First-principles data

MnGeO3 (space group Pbca) by HSE06+D3 (remark: D3 may have made this false) => calculated least direct gap 2.79 eV